Calculated properties

With r2SCAN, we obtain for WMoCr14 (space group P4/mmm) an atomic volume of 13.2 Å³ per atom.